r2SCAN+rVV10 run on CuInP2S6-type monolayer of CuInP2Se6, relaxed from a polar start, dipole pointing up (remark: not checked against measurements; another form is lower than the polar one) finished: absolute Γ-point VBM position (referenced to the vacuum above) = -5.605 eV, conduction band minimum at Γ relative to the top vacuum level = -4.194 eV
ωB97M-V/SMD//B3LYP-D4 with 12 explicit outer waters run on aqueous [RuOF4(H2O)] complex, octahedral, spin multiplicity 3 (remark: spin-contaminated) finished: combined IAO charge of all outer-sphere H2O molecules = 0.31 e
rev-vdW-DF2 run on Al_3 on hydroxylated α-Al2O3(0001) (15.3 bridging OH nm⁻²), most stable configuration found, no reaction with the surface (remark: the same calculation in r2SCAN+rVV10 missed its lab check; may include a change of the surface itself; rests on an intact structure that is metastable against reacting with the surface) finished: per-atom dissociation energy of the supported cluster into isolated adatoms = 0.74 eV, energy required to detach a single atom from the cluster onto the bare surface as an isolated adatom = 1.76 eV, energy per atom relative to the bulk metal = 1.38 eV, per-atom atomization energy of the supported cluster, to free atoms and the bare surface = 1.97 eV
r2SCAN run on cation-codoped polar orthorhombic ZrO2 containing Ga (6.25% of cation sites) and Nb (6.25% of cation sites), zero stress, one Zr28Ga2Nb2O64 SQS supercell, coherent switching, oxygen moving across the cation planes, Pbcm pathway (remark: not checked against measurements) finished: activation barrier for ferroelectric switching = 134.5 meV per formula unit, ΔE between final and initial polarization states, E_final − E_initial, with dopants kept on their original sites = 3.2 meV per formula unit, half of the polarisation reversal 2P_s along the c-axis = 75.5 μC cm⁻²
transition-state theory on rev-vdW-DF2//r2SCAN+rVV10 run on bare TiSi2(001) in the C54 phase, reaction Ru(tmm)(CO)3 → Ru(CO)3* + tmm* (Ru(tmm)(CO)3 = tricarbonyl(trimethylenemethane)ruthenium) at a full inhibitor layer of bis(dimethylamino)dimethylsilane (bound by SiMe2(NMe2)2 → SiC4H12N* + C2H6N*; 1.3 per nm²), less one molecule per cell,, 1.57 nm² surface unit cell, gas-phase pressure of 10 Pa (remark: not checked against measurements; an upper limit; other bonds change too; the slab has a lower form; with estimated vibrations) finished: log₁₀ of the net reaction rate per surface site (s⁻¹) at 150 °C, side reactions ignored = 4.2, log₁₀ of the net reaction rate per surface site (s⁻¹) at 250 °C, side reactions ignored = 4.2, log₁₀ of the net reaction rate per surface site (s⁻¹) at 350 °C, side reactions ignored = 4.1
ωB97M-V//PBE0-D3(BJ) run on gas-phase reaction VOCl3 + H2O → VOCl2(OH) + HCl (remark: not checked against measurements) finished: molar enthalpy of reaction, Δ_rH_m, at 298 K = 0.5 kJ mol⁻¹, Gibbs free energy of reaction at 298 K and 1 bar = 0.0 kJ mol⁻¹, Gibbs free energy of reaction at 500 K and 1 bar = -1 kJ mol⁻¹, Gibbs free energy of reaction at 700 K and 1 bar = -2 kJ mol⁻¹
HSE06-D3//r2SCAN+rVV10 run on Si2Cl6 on pristine rutile-type TiO2(110), coverage 0.87 per nm², reacted: split into Si2Cl4 (on O) and 2 × Cl (on Ti), 2 Si-Cl bonds opened (remark: not checked against measurements; depends on the slab's thickness; other products may be lower) finished: adsorption energy of the reacted state relative to the gas-phase molecule (negative if exothermic) = -3.67 eV
ωB97M-V/C-PCM//B3LYP-D4 run on the aqueous cleavage of the Si-N bond of Si(NH2)3-N(SiH3)2 (a cluster model of silicon nitride) by F⁻, 3 further explicit waters, etchant at 1 mol/L, associative path (remark: this method missed its lab check; the change with temperature is unreliable; ωB97M-V's Si-N barriers are far below those from measured etch rates) finished: log10(k_Eyring/s⁻¹) per bond at 80 °C with 1 mol/L etchant = -1.7
scalar-relativistic LDA run on isolated neutral B–Sb diatomic system, pair energy minus the sum of the isolated-atom energies, lowest state found (remark: not checked against measurements) finished: pair interaction energy at an interatomic distance of 0.125 Å = 11566.6 eV, pair interaction energy at an interatomic distance of 0.15 Å = 8429.9 eV, pair interaction energy at an interatomic distance of 0.2 Å = 4955.6 eV, pair interaction energy at an interatomic distance of 0.25 Å = 3110.0 eV, pair interaction energy at an interatomic distance of 0.3 Å = 2043.8 eV, pair interaction energy at an interatomic distance of 0.35 Å = 1406.9 eV
HSE06 run on KZrS2 in No. 166, r2SCAN-optimized geometry (remark: the lattice has imaginary phonons at 295 K in one or more functionals) finished: specific Sharvin conductance, (0001) plane = 0.102 ×10¹⁵ S/m², specific Sharvin conductance, (10-10) plane = 0.465 ×10¹⁵ S/m², specific Sharvin conductance, (11-20) plane = 0.461 ×10¹⁵ S/m², specific Sharvin conductance, (10-11) plane = 0.460 ×10¹⁵ S/m²
LDA run on t-phase ZrO2 (P42/nmc) doped with 6.25% La (cation-site basis) and 3.12% H (anion-site basis), 0 GPa, Zr30La2O62H2 quasirandom supercell, single configuration (remark: the same calculation in r2SCAN+rVV10 missed its lab check) finished: mean static relative permittivity at constant strain = 40.0, minimum principal static dielectric constant (clamped, constant strain) = 23.0, intermediate principal static dielectric constant at constant strain = 43.8, highest principal static k value at fixed strain = 53.1
r2SCAN run on VN in No. 187, Ru incorporated on the N sublattice, element-rich limits at μ_i = μ_i(pure element) or where a vacancy formation energy reaches zero, other compounds neglected (remark: not checked against measurements) finished: heat of solution of bulk ruthenium at the V-rich limit = 7.10 eV, heat of solution of bulk ruthenium at the N-rich limit = 9.81 eV
PBEsol on rescaled r2SCAN geometries run on additional H atom in a-Mo2C, averaged over structural models, ZPE neglected (remark: not checked against measurements; a learned potential made the glass) finished: ΔE_sol per atom from H2(g) at the lowest-energy site = -0.30 eV
PBEsol on r2SCAN geometries run on Si in No. 227, (111) CTB, ε_∥ = +2% (biaxial, in-plane, tension positive) (remark: not checked against measurements) finished: fault energy per unit area = 20.6 mJ/m²
r2SCAN+rVV10 run on SiCO glass without hydrogen (carbon content 9 at.%, represented by Si42C10O64), reaction Si-O + NH3 → Si-NH2 + H-O of one molecule with one Si-O bond, TS, one representative site with initial d(Si–O) = 1.61 Å and ∠Si–O–Si = 122°, attacked Si neighbors 4 O, leaving O neighbors 2 Si (remark: the glass is a bond-switching model) finished: partial charge of the attacked silicon from Bader analysis = 3.23 e, leaving O Bader charge = -1.55 e, Bader charge q of the N from the incoming molecule = -1.56 e, net Bader charge on the transferring H = 0.64 e
ωB97M-V//r2SCAN+rVV10 run on (100) surface of HfF4, reaction HfH3* + F* + H2(g) → HfH4* + HF(g) at a top Hf atom (originally bonded to 6 F), in-plane supercell area: 1.52 nm2 (remark: not checked against measurements) finished: reaction energy ΔE for taking up the ligand = 2.09 eV
HSE06 on r2SCAN geometries run on amorphous indium-zinc oxide (2:1 In:Zn), O atom (bonded to 3 In and 1 Zn; to 2 In and 1 Zn without the defect; 2.97 Å from the defect) at an O vacancy holding one H (charge -1; as H on metal; the missing O was bonded to 3 In; nearest metals In at 1.5 Å, In at 2.1 Å, In at 2.4 Å, Zn at 2.4 Å and In at 3.6 Å) (remark: such values missed their lab check; a learned potential made the glass; it may ionize in a larger cell; metals trap two of the electrons, and in HSE06 such forms are almost never as stable as charge +1; includes a lasting rearrangement of the glass) finished: electric quadrupole coupling constant C_Q of the O-17 nucleus = -1.55 MHz
LAK on r2SCAN geometries run on amorphous gallium-zinc oxide (1:1 Ga:Zn), Zn atom (bonded to 4 O; 2.74 Å from the defect) at an O vacancy (charge 0; the missing O was bonded to 1 Ga and 3 Zn; nearest metals Ga at 1.6 Å, Zn at 1.8 Å, Zn at 2.5 Å, Zn at 2.7 Å and Ga at 3.6 Å) (remark: such values missed their lab check; a learned potential made the glass) finished: zinc-67 quadrupolar coupling C_Q = 25.8 MHz
ωB97X-D3(BJ) run on gaseous Nb(OH)2⁺, triplet, cation of: dihydroxoniobium finished: energy of zero-point vibrations = 0.720 eV, maximum harmonic vibrational wavenumber = 3898 cm-1
harmonic transition-state theory on optB88-vdW//rev-vdW-DF2 run on the reaction CHC* → C2* + H* on Al/Sc-terminated Al3Sc(111) (remark: the same calculation in rev-vdW-DF2 missed its lab check on barriers; the surface itself rearranges) finished: log10 k_f(200 °C) in s⁻¹ = 4.9, log10 k_f(300 °C) in s⁻¹ = 6.4, log10 k_f(400 °C) in s⁻¹ = 7.4, log10 of the site-normalized backward rate constant in s⁻¹ at unit coverages, 300 °C = 3.2
r2SCAN+rVV10//rev-vdW-DF2 run on CCHCHCHC adsorbed on the Mo(110) surface precovered with 10.7 × 10^14 O atoms/cm², periodic surface cell of 1.12 square nanometres (remark: the same calculation in rev-vdW-DF2 missed its lab check on clean surfaces; the layer rearranges into a higher form than its reference, and a lower one may exist; the layer has a lower arrangement that the search missed) finished: formation energy with CH4(g) and H2(g) as reference states = 5.27 eV, adsorption energy difference from the bare surface (positive if weaker) = 1.10 eV
HSE06 on r2SCAN geometries run on amorphous InGaZnO4, Ga atom (neighbours O at 1.80, 1.86, 1.86 and 1.92 Å; nearest metal Ga at 2.72 Å; 2.75 Å from the defect) at an O vacancy (charge +2; the missing O was bonded to 2 Ga and 1 Zn; nearest metals Ga at 1.6 Å, Zn at 1.9 Å, Zn at 2.5 Å, Ga at 2.8 Å and Zn at 3.1 Å) (remark: such values missed their lab check; a learned potential made the glass; includes a lasting rearrangement of the glass) finished: ⁷¹Ga NMR quadrupolar coupling parameter C_Q = 19.7 MHz, electric field gradient asymmetry parameter = 0.70
HSE06 run on w-AlN, Ta at an interstitial site (remark: a lower state may be missing; the guest may have taken a host atom's site; spin-orbit coupling matters here, and is left out; less sure for a partly filled d or f shell; the host's gap may be too narrow; this method missed its lab check) finished: E(+4/+3) - E_VBM = 1.72 eV, E_CBM - E(+4/+3) = 3.88 eV
PBE0-D3(BJ) on r2SCAN+rVV10 geometries run on a-SiO_x with x = 1.5 (simulation cell: Si44O66), reaction Si-O + H2O → Si-OH + H-O of one molecule with one Si-O bond, a single typical 1.6 Å bond between the attacked Si (bound to 4 O) and the leaving O (bound to 2 Si, bond angle 156°) (remark: the glass is a bond-switching model) finished: calculated band gap E_g at Γ of the pristine host (no molecule present) = 4.58 eV, calculated zone-centre energy gap of the cell before the neighbouring molecule reacts = 4.42 eV
B2GP-PLYP-D3(BJ)//ωB97X-D3(BJ) run on gas-phase dissociative electron attachment e⁻ + Hdmap → dmap + H⁻, parent molecule: 1-dimethylamino-2-propanol, dmap: 1-dimethylamino-2-propoxyl radical (remark: not checked against measurements) finished: 0 K thermochemical threshold energy = 3.95 eV
PBEsol run on rhombohedral LaAlO3 in R-3c, interstitial Cl, in the lowest form on its migration path (remark: rough, as the host's stress is far from linear; a rival form or path lies close; depends on the cell's size; not checked against measurements) finished: trace of the relaxation volume tensor for q = +1, E_F at the VBM = 26.7 Å3, relaxation volume for q = +1, E_F at the CBM = 25.5 Å3
PBE0-D3(BJ)/SMD//B3LYP-D4 run on Si–N bond-breaking reaction of water, assisted by H3PO4, with the SiF-NH corner unit of a silicon nitride model cage (Si4(NH)6, remaining corners bearing H) in aqueous medium, 3 added explicit waters, c(etchant) = 1 mol/L, along the associative path (remark: this method missed its lab check) finished: ΔG(separated reactants → product complex) at 25 °C = -126.1 kJ mol⁻¹
r2SCAN run on interstitial H in amorphous In-Ga-Zn oxide (In:Ga:Zn = 2:2:1), 168-atom sample no. 7 (remark: a learned potential made the glass; not checked against measurements; the RPA puts such levels lower in energy) finished: depth of the (+1/-1) level below the conduction band edge with each charge state at its most stable site and only the hydride counted at -1 = -1.01 eV, depth of the thermodynamic transition level ε(+1/-1) below the CBM, using the most stable site for each charge = -0.66 eV
optB86b-vdW run on stack of α-In2Se3-type Ga2Se3 (fourfold side up), α-In2Se3-type Ga2Se3 (fourfold side up) and α-In2Se3-type Ga2Se3 (fourfold side down) (bottom to top) in AcBbA BaCcB CaAbC stacking, site order: bottom to top, uppercase = anion (remark: not checked against measurements; rough, as the gap is nearly or fully closed) finished: mean electrostatic potential at the atomic positions in layer 2 referenced to that in layer 1 (bottom layer counted first) = 839.9 mV, mean electrostatic potential at the atomic positions in layer 3 referenced to that in layer 2 (bottom layer counted first) = -126.1 mV
LDA run on α-In2Se3 monolayer, uniform polarization reversal at fixed lattice (remark: not checked against measurements; rough) finished: barrier out of a deeper well on the path = 56 meV per 5-atom cell
r2SCAN+rVV10 run on clean Si(001)-(2×1) surface, ε_xx = ε_yy = −3.0%, reaction Pb (adatom) + Si (top layer) → Pb (top layer) + Si (adatom) (an adatom's exchange into the top layer), 2.22 nm² simulation cell (remark: a structure isn't fully relaxed) finished: zero-point correction to the activation barrier = -0.02 eV
r2SCAN-D4//ωB97X-D3(BJ) run on F-atom loss on electron ionization of gaseous CFI2 (products: CI2⁺ + F + 2 e⁻) (remark: not checked against measurements) finished: 0 K thermochemical threshold energy = 12.42 eV